Simulation summary

- Cs2GeI4 (I4/mmm): PBEsol polycrystalline shear modulus in the Voigt-Reuss-Hill approximation 6.08 GPa, Hill Young's modulus E_H 15.99 GPa, elastic tensor component C11 35.99 GPa, elastic tensor component C12 4.80 GPa, elastic tensor component C13 5.58 GPa
- In3Pt7 (C2/m): SevenNet-0 (machine-learned potential) polycrystalline shear modulus in the Voigt-Reuss-Hill approximation 30.93 GPa, Hill Young's modulus E_H 87.78 GPa, isotropic Poisson ratio (VRH) 0.419, v_L (polycrystal) 3.645 km/s, polycrystalline shear wave velocity 1.362 km/s, Debye temperature (elastic) 178.9 K
- Pt3SSe5 (P31m): r²SCAN+D3(BJ) polycrystalline shear modulus in the Voigt-Reuss-Hill approximation 30.68 GPa, Hill Young's modulus E_H 75.17 GPa, elastic tensor component C11 184.6 GPa, elastic tensor component C12 58.52 GPa, elastic tensor component C13 29.23 GPa, elastic tensor component C33 22.22 GPa
- CGaTi3 (Pm-3m): SevenNet-l3i5 (machine-learned potential) polycrystalline shear modulus in the Voigt-Reuss-Hill approximation 63.72 GPa, Hill Young's modulus E_H 170.3 GPa, elastic tensor component C11 330.9 GPa, elastic tensor component C12 94.81 GPa, elastic tensor component C44 41.08 GPa, isotropic Poisson ratio (VRH) 0.336
- La2Ir2Ag (Cmmm): MACE-MPA-0 (machine-learned potential) polycrystalline shear modulus in the Voigt-Reuss-Hill approximation 23.16 GPa, Hill Young's modulus E_H 63.47 GPa, isotropic Poisson ratio (VRH) 0.370, v_L (polycrystal) 3.260 km/s, polycrystalline shear wave velocity 1.480 km/s, Debye temperature (elastic) 171.8 K
- CdMg4S2Se3 (I-4m2): PBEsol+D3(BJ) polycrystalline shear modulus in the Voigt-Reuss-Hill approximation 14.80 GPa, Hill Young's modulus E_H 40.71 GPa, elastic tensor component C11 80.29 GPa, elastic tensor component C12 36.91 GPa, elastic tensor component C13 49.29 GPa
- AlCoNiCu (Pmmm): HSEsol (remark: doubtful) polycrystalline shear modulus in the Voigt-Reuss-Hill approximation 57.23 GPa, Hill Young's modulus E_H 153.0 GPa, isotropic Poisson ratio (VRH) 0.337, v_L (polycrystal) 5.576 km/s, polycrystalline shear wave velocity 2.766 km/s, Debye temperature (elastic) 408.9 K
- S8Sn2TaW (P3m1), lattice parameters set to TaWV2S8 values: r²SCAN+D3(BJ) (remark: doubtful: the result may have an error that comes from the set-up or the analysis) polycrystalline shear modulus in the Voigt-Reuss-Hill approximation 28.41 GPa, Hill Young's modulus E_H 76.36 GPa, elastic tensor component C13 22.69 GPa, elastic tensor component C44 3.41 GPa
- CsO8Sb2Ta (C2/m): SevenNet-l3i5+D3(BJ) (machine-learned potential) polycrystalline shear modulus in the Voigt-Reuss-Hill approximation 9.92 GPa, Hill Young's modulus E_H 25.58 GPa, isotropic Poisson ratio (VRH) 0.290, v_L (polycrystal) 2.638 km/s, polycrystalline shear wave velocity 1.435 km/s, Debye temperature (elastic) 176.5 K
- GeLa3S2 (C2/c): PET-OMAD-S (machine-learned potential) polycrystalline shear modulus in the Voigt-Reuss-Hill approximation 20.85 GPa, Hill Young's modulus E_H 56.97 GPa, highest zone-center phonon frequency of the computed cell 242.3 cm-1, E − E(Immm ordering) 0.785 meV per atom, isotropic Poisson ratio (VRH) 0.366, v_L (polycrystal) 4.135 km/s
- NaCaTlSn (F-43m): PBEsol polycrystalline shear modulus in the Voigt-Reuss-Hill approximation 24.22 GPa, Hill Young's modulus E_H 58.39 GPa, elastic tensor component C11 61.65 GPa, elastic tensor component C12 18.71 GPa, elastic tensor component C44 26.26 GPa, isotropic Poisson ratio (VRH) 0.205
- C10H8BI2N2 (P-1): BEEF-vdW polycrystalline shear modulus in the Voigt-Reuss-Hill approximation 2.75 GPa, Hill Young's modulus E_H 7.35 GPa, isotropic Poisson ratio (VRH) 0.334
- In2Ta3V3 (I4mm): MACE-MPA-0 (machine-learned potential) polycrystalline shear modulus in the Voigt-Reuss-Hill approximation 60.31 GPa, Hill Young's modulus E_H 159.9 GPa, elastic tensor component C11 230.7 GPa, elastic tensor component C12 95.66 GPa, elastic tensor component C13 128.1 GPa, elastic tensor component C33 213.6 GPa
- Ga4Ir8LiMgZn2 (I4/mmm): MACE-MPA-0 (machine-learned potential) polycrystalline shear modulus in the Voigt-Reuss-Hill approximation 91.32 GPa, Hill Young's modulus E_H 239.0 GPa, elastic tensor component C11 311.0 GPa, elastic tensor component C12 157.6 GPa, elastic tensor component C13 157.3 GPa, elastic tensor component C33 306.6 GPa
- F6InTl (R-3): PBEsol polycrystalline shear modulus in the Voigt-Reuss-Hill approximation 15.99 GPa, Hill Young's modulus E_H 36.38 GPa, elastic tensor component C11 31.48 GPa, elastic tensor component C12 -3.74 GPa, elastic tensor component C13 19.19 GPa
- Fe4CoPd3 (P4/mmm): PET-OMat-S (machine-learned potential) polycrystalline shear modulus in the Voigt-Reuss-Hill approximation 63.53 GPa, Hill Young's modulus E_H 167.7 GPa, elastic tensor component C11 242.8 GPa, elastic tensor component C12 65.00 GPa, elastic tensor component C13 142.1 GPa, elastic tensor component C33 228.3 GPa
- AgAlCd2Se4 (Cm): PET-OMat-S (machine-learned potential) polycrystalline shear modulus in the Voigt-Reuss-Hill approximation 15.15 GPa, Hill Young's modulus E_H 40.76 GPa, isotropic Poisson ratio (VRH) 0.345, v_L (polycrystal) 3.559 km/s, polycrystalline shear wave velocity 1.729 km/s, Debye temperature (elastic) 191.2 K
- PtSTe (F-43m): PET-OMAD-S (machine-learned potential) polycrystalline shear modulus in the Voigt-Reuss-Hill approximation 22.18 GPa, Hill Young's modulus E_H 58.88 GPa, elastic tensor component C11 79.84 GPa, elastic tensor component C12 45.34 GPa, elastic tensor component C44 26.24 GPa, isotropic Poisson ratio (VRH) 0.327
- AgSbSr2 (Fm-3m): r2SCAN polycrystalline shear modulus in the Voigt-Reuss-Hill approximation 24.01 GPa, Hill Young's modulus E_H 59.14 GPa, elastic tensor component C11 77.36 GPa, elastic tensor component C12 16.43 GPa, elastic tensor component C44 20.46 GPa
- Pd8Ag3 (C2/m): SevenNet-0 (machine-learned potential) polycrystalline shear modulus in the Voigt-Reuss-Hill approximation 26.53 GPa, Hill Young's modulus E_H 74.51 GPa, isotropic Poisson ratio (VRH) 0.405, v_L (polycrystal) 3.877 km/s, polycrystalline shear wave velocity 1.552 km/s, Debye temperature (elastic) 207.3 K
- CoAu3 (Pm-3m), on the lattice of CoPt3: PET-OMat-S (machine-learned potential) polycrystalline shear modulus in the Voigt-Reuss-Hill approximation 45.90 GPa, Hill Young's modulus E_H 129.5 GPa, elastic tensor component C11 271.5 GPa, elastic tensor component C12 227.1 GPa, elastic tensor component C44 74.35 GPa, isotropic Poisson ratio (VRH) 0.411
- Ge4HfMo2Nb3 (Amm2): PET-OMat-S (machine-learned potential) polycrystalline shear modulus in the Voigt-Reuss-Hill approximation 87.38 GPa, Hill Young's modulus E_H 224.4 GPa, isotropic Poisson ratio (VRH) 0.284, v_L (polycrystal) 5.583 km/s, polycrystalline shear wave velocity 3.065 km/s, Debye temperature (elastic) 397.4 K
- AgCoCuNi (Pmm2): MACE-MPA-0 (machine-learned potential) polycrystalline shear modulus in the Voigt-Reuss-Hill approximation 48.00 GPa, Hill Young's modulus E_H 129.2 GPa, isotropic Poisson ratio (VRH) 0.346, v_L (polycrystal) 4.717 km/s, polycrystalline shear wave velocity 2.290 km/s, Debye temperature (elastic) 324.9 K
- Hg2Zn3Se4Te (R3m): Stillinger-Weber (force field) polycrystalline shear modulus in the Voigt-Reuss-Hill approximation 25.19 GPa, Hill Young's modulus E_H 66.76 GPa, elastic tensor component C11 106.5 GPa, elastic tensor component C12 49.91 GPa, elastic tensor component C13 41.53 GPa, elastic tensor component C33 95.96 GPa